First-principles data

We ran DD-PBE0 on HSE06 geometries on N on O's site next to Zr on Hf's site in monoclinic HfO2 (space group P21/c) (charge +2, spin 1/2, on the O site with 3 Hf at a mean 2.08 Å, about C1 symmetry, nucleus: Hf with 7 O at 2.03 to 2.26 Å, 3.1 Å from the atom with the most spin) (remark: the isotropic part lacks core polarization) and found that its ¹⁷⁷Hf Fermi contact hyperfine interaction is 25.5 MHz and its dipolar ¹⁷⁷Hf hyperfine coupling constant T (A∥ = a_iso + 2T) is 2.69 MHz.